Simulation summary

Crystal; Symmetry; Theory; Result
ZrNi8Zn3; P3m1; r2SCAN meta-GGA; average volume per atom 12.2 Å^3/atom
Sc4Co4Ge7; I4/mmm; r2SCAN meta-GGA; magnetic moment per atom 0.00 μ_B/atom